Calculated properties

Task: estimate the r2SCAN result for the recoil ejection of H from the surface of HCl-treated Si(110) (starting termination of one H per top Si, uptake of 2.4 HCl per nm²) (outward normal impulse on an outermost hydrogen atom bound to 1 surface silicon atom, 1.25 nm² simulation cell at 0 K) (remark: this method missed its lab check on differences between elements' cohesive energies).
Answer: frozen-atom removal energy (to take neutral H far away with every atom frozen) 3.73 eV

Task: estimate the binary-encounter-Bethe (BEB) theory on G0W0 levels//ωB97X-D3(BJ) result for gaseous NbEtF4 (name: ethyltetrafluoroniobium) (remark: not checked against measurements).
Answer: total electron-impact ionization cross section at 100 eV 14.2 Å², total electron-impact ionization cross section at 200 eV 12.4 Å², total electron-impact ionization cross section at 500 eV 7.91 Å² and total electron-impact ionization cross section at 1000 eV 4.96 Å²